Simulation summary

S hopping along Si¹⁺-O-Si²⁺ at a Si(001)/SiO2 interface, model A (across 13: Si-O-Si 141°) was studied in HSE06 (CP2K, on relaxed structures), where its energy change ΔE of the diffusion jump equals 0.350 eV.